Simulation summary

## 4H-carborundum, F dopant on a C site neighboring a vanadium dopant on a Si site, 4H polytype, charge -1, spin 3/2, on the hexagonal site of Si and the quasi-cubic site of C, about Cs symmetry, nucleus: Si with 3 C at 1.86 to 1.93 Å, 2.77 Å from the atom with the most spin, mean of 2 alike
HSE results
remark: the isotropic part lacks core polarization
isotropic hyperfine constant a(²⁹Si): -39.7 MHz
b(²⁹Si) (A∥ = a + 2b): -6.45 MHz